Simulation summary

Sc2BaSnO6 in R3; MACE-MPA-0 (machine-learned potential); ΔE_f -2.91 eV/atom